isolated slab with 10 metal-atom layers built from bulk P42/nmc HfO2 in the (100) orientation, indexed with a = 3.6 Å, b = 3.6 Å, c = 5.2 Å, no adsorbates | r2SCAN+rVV10 (remark: not checked against measurements; it may have no barrier to the lower form; only metastable) | ⟨dM–O⟩ for surface μ_2-O: 2.05 Å | mean Bader charge of 2-coordinate oxygen at the surface: -1.26 e | ⟨dM–O⟩ for surface μ_3-O: 2.15 Å | mean Bader charge of 3-coordinate oxygen at the surface: -1.31 e